Formula & Symmetry & System & Functional & Remark & Result \\
\hline
monoclinic MnNBr₃ & #12 & - & r²SCAN+U+rVV10 shifted to the HSE06 gap & - & optical constant n at 589 nm 1.92 \\
tetragonal AuCuHf & #107 & - & r2SCAN & - & V_zz(Hf) 2.80 ×10²¹ V/m²; magnitude of the Hf quadrupole coupling constant 228 MHz; highest NQR transition frequency for Hf 48.9 MHz \\
zircon-type LuVO4 & I41/amd & neutral Lu vacancy, Lu-rich & r2SCAN & ends as another defect, in which one V atom has left its own site and ends 0.9 Å from the empty one & energy of formation 14.87 eV \\
monoclinic AuCu₄Pd & #11 & Au-197 Mossbauer data & r2SCAN & - & ΔE_Q(Au) -0.18 mm/s; V_zz(Au) -1.72 ×10²¹ V/m²; asymmetry parameter of the electric field gradient at Au 0.14 \\
monoclinic OsCdBr₆ & #12 & Os-189 Mossbauer data & r²SCAN+rVV10 & - & quadrupole coupling eQV_zz at the Os site 18.99 mm/s; V_zz(Os) 26.7 ×10²¹ V/m²; asymmetry parameter of the electric field gradient at Os 0.04 \\
trigonal V₂MgAg₂BaO₈ & #147 & molybdenum incorporated on the vanadium sublattice, chemical potential limit: equilibrium with host decomposition phases & r²SCAN with HSE06 band edges & - & defect formation energy with E_F halfway between the VBM and CBM 1.12 eV \\
tetragonal Be₃Pt₄Ta & #123 & - & r2SCAN & - & V_zz(Ta) 1.94 ×10²¹ V/m²; magnitude of the Ta quadrupole coupling constant 149 MHz; highest NQR transition frequency for Ta 31.9 MHz \\
TiCoPt2 & I4/mmm & - & r2SCAN & - & V_zz(Pt) 4.14 ×10²¹ V/m²; asymmetry parameter of the electric field gradient at Pt 0.00 \\
orthorhombic Co₅V & #65 & - & r2SCAN & - & Weiss temperature 591 K; spin stiffness D 771 meV Å²; exchange stiffness constant 30 pJ/m \\
rhombohedral UHo₃Cs₃S₈ & #166 & - & r²SCAN+rVV10 & 4f levels left out & calculated E_g^SOC 0.78 eV \\
monoclinic WO₃ & #14 & silicon incorporated on the tungsten sublattice, at the allowed chemical potentials that minimize its formation energy & r²SCAN with HSE06 band edges & - & formation energy at the VBM for charge state +1 2.75 eV; formation energy at the VBM for charge state -2 7.01 eV \\
trigonal Ge₂Sb₂Se₅ & #164 & conduction electrons & HSE06 with spin–orbit coupling & - & maximum S²σ/τ at 600 K for abs(S) ≥ 100 μV/K 44 ×10¹⁰ W/(m K² s) \\
kyanite (Al₂SiO₅) & - & vanadium incorporated on the aluminum sublattice, most favourable growth environment for this defect, position 2i, (x, y, z) = (0.45, 0.7, 0.7) & r²SCAN with HSE06 band edges & - & defect formation energy with E_F halfway between the VBM and CBM 0.27 eV \\
tetragonal CuZrGeAs & #129 & conduction electrons & r²SCAN with spin–orbit coupling & The undoped crystal's own electrons and holes change the coefficient by 10 μV/K or more up to 10²¹ per cm³ at 300 K, up to 10²¹ at 600 K and up to 10²¹ at 900 K, and the second set's often at heavier doping and lower temperature too. Those values hang on the overlap, and on giving electrons and holes the same relaxation time. r2SCAN can close a real gap & S at carrier concentration 1e+18 cm⁻³ and T = 300 K -8 uV/K; S at carrier concentration 1e+19 cm⁻³ and T = 300 K -8 uV/K; S at carrier concentration 1e+20 cm⁻³ and T = 300 K -8 uV/K \\
tetragonal ZnCa₄Sr & #123 & - & r2SCAN & - & orbital-resolved DOS at E_F for Sr 4d (eV⁻¹ per Sr atom) 0.45; orbital-resolved DOS at E_F for Ca 3d (eV⁻¹ per Ca atom) 0.50; orbital-resolved DOS at E_F for Zn 3d (eV⁻¹ per Zn atom) 0.006 \\
Bi₂Te₃ monolayer contacted by RuAl(110) & - & - & r²SCAN+rVV10 with HSE06 band edges & the sheet didn't stay whole; this method failed a lab check: a barrier's change between two contacts, against spectra & φ_Bn -0.523 eV; φ_Bp 0.961 eV \\
tetragonal MgAgPO₄ & #82 & - & r2SCAN & - & rms displacement of Ag along c at 298 K 0.153 Å; root mean square atomic displacement (Ag, ⊥ c, 298 K) 0.122 Å; rms displacement of Mg along c at 298 K 0.105 Å; root mean square atomic displacement (Mg, ⊥ c, 298 K) 0.094 Å; rms displacement of P along c at 298 K 0.094 Å; root mean square atomic displacement (P, ⊥ c, 298 K) 0.089 Å \\
TbErAg2Se4 & Cmm2 & Mn on Er's site, in the growth that favours it most & r²SCAN with HSE06 band edges & further charges may be stable & formation energy at the VBM for charge state -1 0.90 eV \\
orthorhombic ZnMnB & #63 & - & r²SCAN with spin–orbit coupling & - & Mn orbital magnetic moment (spin quantization axis along [0.18 1 0]) 0.005 μB; manganese orbital moment m_orb for S ∥ c 0.003 μB \\
monoclinic Sn₂Sr₈Ge & #12 & - & r2SCAN & - & V_zz(Sn) 8.45 ×10²¹ V/m²; asymmetry parameter of the electric field gradient at Sn 0.59; V_zz(Ge) -3.62 ×10²¹ V/m²; asymmetry parameter of the electric field gradient at Ge 0.51; magnitude of the Ge quadrupole coupling constant 17.1 MHz; highest NQR transition frequency for Ge 2.80 MHz \\
Ca5Sb3 & P63/mcm & - & r²SCAN+rVV10 & - & number of electrons outside the atoms per formula unit 0.24 \\
Ge/Si₀.₇₈₁₂₅Ge₀.₀₉₃₇₅Sn₀.₁₂₅ heterojunction on a (001) Ge₀.₉₆₈₇₅Sn₀.₀₃₁₂₅ substrate & - & - & HSE06 with spin–orbit coupling & the electron barrier from the first layer into the second missed its lab check & CBM of Si₀.₇₈₁₂₅Ge₀.₀₉₃₇₅Sn₀.₁₂₅ relative to Ge -0.363 eV \\
tetragonal ordered Mg₀.₅Cd₀.₅GeAs₂ & #82 & oxygen incorporated on the arsenic sublattice & HSE06 & - & E(+1/0) - E_VBM 0.45 eV; E_CBM - E(+1/0) 0.66 eV; E(0/-1) - E_VBM 0.57 eV; E_CBM - E(0/-1) 0.54 eV \\
orthorhombic Co₆NbTi₅ & #71 & - & r2SCAN & - & spin stiffness D 712 meV Å²; exchange stiffness constant 12 pJ/m \\
AuAs3 & Pmm2 & - & r2SCAN & - & V_zz(Au) 7.10 ×10²¹ V/m²; asymmetry parameter of the electric field gradient at Au 0.04; magnitude of the Au quadrupole coupling constant 93.9 MHz; highest NQR transition frequency for Au 47.0 MHz \\
rhombohedral Ni₂S₃ & #167 & - & r²SCAN with spin–orbit coupling & - & nickel orbital moment m_orb for S ∥ c 0.028 μB; local orbital moment on Ni for spin quantisation along the a axis 0.032 μB \\
monoclinic NpAgNa₂Se₄ & #10 & - & r2SCAN & - & convex hull distance ΔE_hull 74 meV per atom \\
tetragonal Sn₄RhMn & #97 & - & r²SCAN with spin–orbit coupling & - & magnetic anisotropy constant K -0.76 MJ/m³; magnetocrystalline energy -0.58 meV per magnetic atom \\
trigonal ordered Ba₀.₅Ca₀.₅PtSn & #164 & - & r2SCAN & - & V_zz(Pt) 20.3 ×10²¹ V/m²; asymmetry parameter of the electric field gradient at Pt 0.00 \\
orthorhombic PuAuCsSe₃ & #63 & - & r²SCAN+rVV10 shifted to the HSE06 gap & - & absorption coefficient at 589 nm from direct transitions 15 per μm \\
tetragonal FeV₄Ge₃ & #140 & - & r²SCAN with spin–orbit coupling & - & magnetic anisotropy constant K 0.10 MJ/m³; magnetocrystalline energy 0.014 meV per magnetic atom; anisotropy field B_a 0.85 T; dimensionless magnetic hardness (κ) 1.19; theoretical (BH)_max 18 kJ/m³ \\
orthorhombic CuCo₅Hf₆ & #71 & - & r²SCAN with spin–orbit coupling & - & magnetic anisotropy constant K 0.081 MJ/m³; magnetocrystalline energy 0.020 meV per magnetic atom \\